When a 2D sheet of Hf2SSe3 (in-plane strain: +1.5%, biaxial) is calculated with CHGNet 0.3.0 (machine-learned potential), the lowest ω_opt(Γ) (< 0 if imaginary) is 21.83 cm⁻¹.